DFT results

compound; symmetry; case; theory; remark; result
NbRu3Al2; P4/mmm; -; HSE06 hybrid DFT; -; average DOS within approximately ±0.4 eV of the Fermi level 0.265 states/eV per atom
MoCrPt14; P4/mmm; neutral Pt monovacancy (site 2 of 5), supercell of 32 atoms; BEEF-vdW; -; "average DOS within approximately ±0.4 eV of the Fermi level 1.151 states/eV per atom; spin polarization near the Fermi level 14.99 %; net spin magnetisation per cell 4.569 μB; largest local spin magnetic moment μ_spin 2.700 μB"
CaLaGaSi; Amm2; Ge substituting for Si, 1 in 7; HSE12s; -; average DOS within approximately ±0.4 eV of the Fermi level 0.402 states/eV per atom
Rh5Pt7; C2/m; Al substitutional on Pt (next to 6 Pt and 6 Rh), substituted fraction x = 1/21; r²SCAN+SOC; -; average DOS within approximately ±0.4 eV of the Fermi level 1.349 states/eV per atom
Fr2HgF6; Fm-3m; neutral F vacancy, 36-atom cell; HSE06 hybrid DFT; doubtful: the average over energy may be far from the value at the Fermi level itself, and can even change the other way; average DOS within approximately ±0.4 eV of the Fermi level 0.543 states/eV per atom
LaCo2Pt2Si; Cmmm; -; GGA-PBEsol; -; "average DOS within approximately ±0.4 eV of the Fermi level 0.955 states/eV per atom; spin polarization near the Fermi level -45.58 %; largest local spin magnetic moment μ_spin 0.871 μB; formation energy referenced to the Cmmm phases of LaPt4Si and LaCo4Si -86.40 meV/atom"
RhPt3Sb8; R-3; -; r2SCAN meta-GGA; -; average DOS within approximately ±0.4 eV of the Fermi level 0.361 states/eV per atom
Sr2NiTaO6; I4/m; neutral Ta antisite on the Sr site, supercell of 40 atoms; HSE06 hybrid DFT; -; "average DOS within approximately ±0.4 eV of the Fermi level 0.099 states/eV per atom; spin polarization near the Fermi level 97.50 %; net spin magnetisation per cell 7 μB; largest local spin magnetic moment μ_spin 1.623 μB"
BaSr4InAl5; P-6m2; Mg substitutional on Al (3-fold site), substituted fraction x = 1/20; HSE06 hybrid DFT; -; average DOS within approximately ±0.4 eV of the Fermi level 0.489 states/eV per atom
TaWN; P31m; neutral N monovacancy (site 2 of 2), supercell of 27 atoms; HSE06 hybrid DFT; -; average DOS within approximately ±0.4 eV of the Fermi level 0.396 states/eV per atom
Sr2Ni4SnAs3; P-4m2; Ga substituting for Sn, 1 in 4; HSE06 hybrid DFT; -; average DOS within approximately ±0.4 eV of the Fermi level 0.425 states/eV per atom
Sc4ZrPd5; P4/mmm; -; HSE06 hybrid DFT; -; average DOS within approximately ±0.4 eV of the Fermi level 0.585 states/eV per atom
ScCu5Ga7; Cm; -; GGA-PBEsol; -; average DOS within approximately ±0.4 eV of the Fermi level 0.265 states/eV per atom
CsUCuS3; Cmcm; N substitutional on S (6-fold site), substituted fraction x = 1/18; GGA-PBEsol; -; "average DOS within approximately ±0.4 eV of the Fermi level 0.943 states/eV per atom; spin polarization near the Fermi level 95.21 %; net spin magnetisation per cell 11 μB; largest local spin magnetic moment μ_spin 1.771 μB"
Ti6PtGe2; P-62m; neutral Ti antisite on the Ge site, supercell of 27 atoms; GGA-PBEsol; -; average DOS within approximately ±0.4 eV of the Fermi level 1.023 states/eV per atom
MgZrRhNi; F-43m; neutral Zr antisite on the Mg site, supercell of 32 atoms; GGA-PBEsol; -; average DOS within approximately ±0.4 eV of the Fermi level 0.692 states/eV per atom
Zr3RhCu2Al3; P31m; -; GGA-PBEsol; -; average DOS within approximately ±0.4 eV of the Fermi level 0.783 states/eV per atom
Ta3AlC2; P63/mmc; Hg substituting for Al, 25% Hg; r²SCAN+SOC; -; average DOS within approximately ±0.4 eV of the Fermi level 0.286 states/eV per atom
Ca2RhPt3Sn4; P-4m2; -; HSEsol; -; average DOS within approximately ±0.4 eV of the Fermi level 0.363 states/eV per atom
In3Te4; R-3m; Zn substitutional on In (site 1 of 2), substituted fraction x = 1/12; HSE03; doubtful; average DOS within approximately ±0.4 eV of the Fermi level 0.189 states/eV per atom
C40 tantalum disilicide; P6_422; -; r2SCAN meta-GGA; -; average DOS within approximately ±0.4 eV of the Fermi level 0.277 states/eV per atom
Hf5NbN6; R32; neutral Hf antisite on the Nb site, supercell of 48 atoms; GGA-PBEsol; -; average DOS within approximately ±0.4 eV of the Fermi level 0.269 states/eV per atom
MgSc3N; P1; -; v2-sregTM; -; average DOS within approximately ±0.4 eV of the Fermi level 0.938 states/eV per atom
HfZr2MoN4; P3m1; Ti substituting for Hf, 1 in 4; r²SCAN+SOC; -; average DOS within approximately ±0.4 eV of the Fermi level 0.500 states/eV per atom
CsK3Hf4Te8; R3m; -; GGA-PBEsol; -; "average DOS within approximately ±0.4 eV of the Fermi level 0.444 states/eV per atom; formation energy referenced to the R3m phases of KHfTe2 and CsHfTe2 7.346 meV/atom"
TiAl2; I4_1/amd; Co substitutional on Ti, substituted fraction x = 1/8; HSE06 hybrid DFT; -; "average DOS within approximately ±0.4 eV of the Fermi level 0.308 states/eV per atom; spin polarization near the Fermi level 2.19 %; net spin magnetisation per cell 1.438 μB; largest local spin magnetic moment μ_spin 1.716 μB"
La6ZrO12; R-3; neutral native La interstitial, supercell of 38 atoms; DFT-LDA; -; average DOS within approximately ±0.4 eV of the Fermi level 0.705 states/eV per atom
V8O; P4_2/mnm; -; GAM; -; average DOS within approximately ±0.4 eV of the Fermi level 0.984 states/eV per atom
Hf3In4; P4/mbm; -; GGA-PBEsol; -; average DOS within approximately ±0.4 eV of the Fermi level 0.680 states/eV per atom
BaAgAl2; C2/m; -; HSE06 hybrid DFT; -; average DOS within approximately ±0.4 eV of the Fermi level 0.588 states/eV per atom
LaY3As4; Cmmm; neutral Y monovacancy (site 1 of 2), supercell of 48 atoms; r2SCAN meta-GGA; -; average DOS within approximately ±0.4 eV of the Fermi level 0.205 states/eV per atom
PtTeSe2S2; P1; -; DFT-LDA; -; average DOS within approximately ±0.4 eV of the Fermi level 0.325 states/eV per atom